a-Si3N4 with 4.3 NH2/nm² and 4.3 NH/nm², full inhibitor layer of methanesulfonic acid (bound by MeSO3H + NH2* → CH3SO3* + NH3), surface cell area 1.16 nm², 3.4 molecules nm⁻² by ωB97M-V//r2SCAN+rVV10 (remark: r2SCAN+rVV10 missed its lab check on layers' densities and losses; one patch of a glass that a learned potential made; the slab has a lower form) → mean ΔE_rxn per molecule -1.02 eV, re-adsorption reaction energy of the least strongly bound molecule -0.93 eV
amorphous SiO2 with 4.1 OH/nm², full inhibitor layer of p-toluidine (bound by toluidine + OH* → C7H8N* + H2O), surface cell area 1.45 nm², 3.4 molecules nm⁻² by HSE06-D3(BJ)//r2SCAN+rVV10 (remark: r2SCAN+rVV10 missed its lab check on layers' densities and losses; one patch of a glass that a learned potential made; the full layer is unfavourable at 200 °C and 100 Pa; the slab has a lower form; this layer may not form) → mean ΔE_rxn per molecule -0.01 eV, re-adsorption reaction energy of the least strongly bound molecule -0.08 eV
bare Ru(0001), full inhibitor layer of trichloro(propyl)silane (bound by Si(nPr)Cl3 → SiC3H7Cl* + 2 Cl*), 1.57 nm² cell, 1.3 molecules per nm² by RPBE//r2SCAN+rVV10 (remark: r2SCAN+rVV10 missed its lab check on layers' densities and losses; the first product reacted further) → mean ΔE_rxn per molecule -1.59 eV, re-adsorption reaction energy of the least strongly bound molecule -1.55 eV
Pt(111) (clean surface), full inhibitor layer of butylphosphonic acid (bound by BuPO3H2 → PC4H10O3* + ½ H2), surface cell area 1.67 nm², 4.8 molecules nm⁻² by rev-vdW-DF2//r2SCAN+rVV10 (remark: r2SCAN+rVV10 missed its lab check on layers' densities and losses; the full layer is bonded otherwise than a lone molecule) → mean ΔE_rxn per molecule -0.99 eV, re-adsorption reaction energy of the least strongly bound molecule -1.38 eV
Mo(110) (clean surface), full inhibitor layer of isopropanol (bound by iPrOH → C3H7O* + ½ H2), surface cell area 1.54 nm², 3.9 molecules nm⁻² by RPBE//r2SCAN+rVV10 (remark: r2SCAN+rVV10 missed its lab check on layers' densities and losses; the full layer's count is a toss-up) → mean ΔE_rxn per molecule -0.56 eV, re-adsorption reaction energy of the least strongly bound molecule -0.03 eV
Cu(111) (clean surface), full inhibitor layer of benzoic acid (bound by PhCOOH → C7H5O2* + ½ H2), surface cell area 1.48 nm², 5.4 molecules nm⁻² by rev-vdW-DF2//r2SCAN+rVV10 (remark: r2SCAN+rVV10 missed its lab check on layers' densities and losses) → mean ΔE_rxn per molecule -0.76 eV, re-adsorption reaction energy of the least strongly bound molecule -0.20 eV
bare W(110), full inhibitor layer of (dimethylamino)trimethylsilane (bound by SiMe3(NMe2) → SiC5H14N* + ½ H2), 1.48 nm² cell, 2.0 molecules per nm² by optB88-vdW//r2SCAN+rVV10 (remark: r2SCAN+rVV10 missed its lab check on layers' densities and losses) → mean ΔE_rxn per molecule -1.22 eV, re-adsorption reaction energy of the least strongly bound molecule -1.13 eV
CoSi2(111) (bare, Si-Co-Si termination), full inhibitor layer of butanethiol (bound by BuSH → C4H9S* + H*), surface cell area 1.10 nm², 3.6 molecules nm⁻² by optB88-vdW//r2SCAN+rVV10 (remark: r2SCAN+rVV10 missed its lab check on layers' densities and losses) → mean ΔE_rxn per molecule -1.88 eV, re-adsorption reaction energy of the least strongly bound molecule -1.56 eV
(0001) surface of wurtzite CoO bearing 5.7 bridging OH groups per square nanometre, representing cobalt native oxide, full inhibitor layer of (dimethylamino)trimethylsilane (bound by SiMe3(NMe2) + H* → SiC3H9* + C2H7N), surface cell area 1.40 nm², 2.8 molecules nm⁻² by r2SCAN+rVV10 (remark: this method missed its lab check on layers' densities and losses; this layer may not form) → mean ΔE_rxn per molecule -1.06 eV, re-adsorption reaction energy of the least strongly bound molecule -1.24 eV
amorphous TiO2 with 4.1 OH/nm², full inhibitor layer of acetylacetone (enol) (bound by Hacac + OH* → C5H7O2* + H2O), surface cell area 1.46 nm², 2.0 molecules nm⁻² by optB88-vdW//r2SCAN+rVV10 (remark: r2SCAN+rVV10 missed its lab check on layers' densities and losses; one patch of a glass that a learned potential made; sensitive to the site) → mean ΔE_rxn per molecule -0.65 eV, re-adsorption reaction energy of the least strongly bound molecule -0.17 eV
pristine TiN(100), full inhibitor layer of aniline (bound by aniline → C6H6N* + ½ H2), surface cell area 1.78 nm², 4.5 molecules nm⁻² by r2SCAN+rVV10 (remark: this method missed its lab check on layers' densities and losses; its electronic state is in doubt) → mean ΔE_rxn per molecule -1.20 eV, re-adsorption reaction energy of the least strongly bound molecule -1.11 eV
AlN(0001) with every outermost Al atom capped, 75% by NH2 and 25% by NH3, full inhibitor layer of butylphosphonic acid (bound by BuPO3H2 → PC4H10O3* + H*), surface cell area 1.00 nm², 4.0 molecules nm⁻² by rev-vdW-DF2//r2SCAN+rVV10 (remark: r2SCAN+rVV10 missed its lab check on layers' densities and losses; the polar slab has an unscreened field; this layer may not form) → mean ΔE_rxn per molecule -1.53 eV, re-adsorption reaction energy of the least strongly bound molecule -1.93 eV
amorphous Al2O3 with 7.2 OH/nm², full inhibitor layer of butylphosphonic acid (bound by BuPO3H2 + OH* → PC4H10O3* + H2O), surface cell area 1.11 nm², 5.4 molecules nm⁻² by ωB97M-V//r2SCAN+rVV10 (remark: r2SCAN+rVV10 missed its lab check on layers' densities and losses; one patch of a glass that a learned potential made; the slab has a lower form) → mean ΔE_rxn per molecule -1.32 eV, re-adsorption reaction energy of the least strongly bound molecule -1.50 eV
aminated monoclinic HfO2(001), with 3.8 bridging NH2 and 3.8 bridging OH per nm², full inhibitor layer of butanethiol (bound by BuSH + NH2* → C4H9S* + NH3), 1.06 nm² cell, 3.8 molecules per nm² by r2SCAN+rVV10 (remark: this method missed its lab check on layers' densities and losses; the slab has a lower form) → mean ΔE_rxn per molecule -0.38 eV, re-adsorption reaction energy of the least strongly bound molecule -0.49 eV
amorphous InGaZnO4 with 6.9 OH/nm², full inhibitor layer of aniline (bound by aniline + OH* → C6H6N* + H2O), surface cell area 1.16 nm², 4.3 molecules nm⁻² by r2SCAN+rVV10 (remark: this method missed its lab check on layers' densities and losses; one patch of a glass that a learned potential made; sensitive to the site; the slab has a lower form) → mean ΔE_rxn per molecule -0.04 eV, re-adsorption reaction energy of the least strongly bound molecule 0.19 eV
hydroxylated monoclinic ZrO2(-111) with 4.5 bridging OH nm⁻², full inhibitor layer of bis(dimethylamino)dimethylsilane (bound by SiMe2(NMe2)2 + H* → SiC4H12N* + C2H7N), surface cell area 1.33 nm², 2.3 molecules nm⁻² by optB88-vdW//r2SCAN+rVV10 (remark: r2SCAN+rVV10 missed its lab check on layers' densities and losses) → mean ΔE_rxn per molecule -1.64 eV, re-adsorption reaction energy of the least strongly bound molecule -1.59 eV